{"compound": "W on Ga's site with added H near the interface of amorphous SiO2 on amorphous InGaZnO4", "system": "0.3 Å into the amorphous InGaZnO4 from interface 1", "method": "r2SCAN", "remark": "one site in one model; one charge is only metastable; the passivant doesn't stay bonded at the defect; includes a wider rearrangement of the stack; its depth differs with its charge; not checked against measurements", "+2/+1 CTL referenced to the VBM of amorphous InGaZnO4 [eV]": 2.67, "+2/0 CTL referenced to the VBM of amorphous InGaZnO4 [eV]": 2.53}
{"compound": "substitutional In on an Hf site near the amorphous HfO2/amorphous InGaZnO4 interface", "system": "2.1 Å into the amorphous HfO2 from interface 1, at a site bonded to 7 O", "method": "TASK", "remark": "one site in one model; a metastable level in HSE06; involves a charge at which the stack's own anions bond to each other; the same calculation in HSE06 missed its lab check", "+1/0 CTL referenced to the VBM of amorphous InGaZnO4 [eV]": 0.66}